First-principles data

- SrPd4Ag (F-43m, No. 216): DFT (r2SCAN) resistivity ρ at 300 K 22 μΩ-cm
- ZrAuIn (P63mc, No. 186): DFT-PBEsol volume per atom 20 Å³ per atom
- Cu2PtIn (I4/mmm, No. 139), on the lattice of Rh2PtIn: DFT (r2SCAN) D(E) averaged from about 0.2 eV below to about 0.2 eV above EF 0.340 states/eV per atom, mean carrier speed at the Fermi energy 10.32 10⁵ m/s, free-carrier plasma energy averaged over all directions 7.860 eV, basal-plane Drude plasma energy ħω_p 7.858 eV, bulk resistivity × MFP, directional mean 8.353 10⁻¹⁶ Ω m², (ρλ)_ab 8.590 10⁻¹⁶ Ω m²
- CsCaCO3F (P-6m2, No. 187): DFT-PBEsol electron effective mass m* 0.51 m_e
- Na3SH (Pm-3m): hybrid DFT (HSE06) min. optical phonon freq. at Γ (imag. as negative) 78.31 1/cm
- GaPOSeS2 (P1, No. 1): hybrid DFT (HSE06) (remark: doubtful: it includes the strain energy of another functional's geometry) E_mix (ref. GaPOS3 and GaPOSe3, both P1) 1.854 meV atom⁻¹
- Zr3ZnAl2 (P4/mmm): DFT-PBEsol D(E) averaged from about 0.2 eV below to about 0.2 eV above EF 0.861 states/eV per atom, free-carrier plasma energy averaged over all directions 4.666 eV, basal-plane Drude plasma energy ħω_p 5.195 eV, unscreened plasma frequency along c 3.366 eV, bulk resistivity × MFP, directional mean 10.03 10⁻¹⁶ Ω m², (ρλ)_ab 7.986 10⁻¹⁶ Ω m²
- InScGe2O7 (C2, No. 5): hybrid DFT (HSE06) (remark: without LO-TO splitting) highest optical phonon frequency at Γ 1017 1/cm